Calculated properties

| formula | method | remark | electronic reaction energy ΔEr [eV] | free energy change of the reaction at 200 °C, 1 bar of each gas [eV] | free energy change of the reaction at 300 °C, 1 bar of each gas [eV] | free energy change of the reaction at 400 °C, 1 bar of each gas [eV] |
|---|---|---|---|---|---|---|
| reaction RuCl2(CO)3(g) → Ru(s) + Cl2(g) + 3 CO(g) | RPBE//rev-vdW-DF2 | this method missed its lab check, putting depositions too far uphill | 3.87 | 1.76 | 1.36 | 0.97 |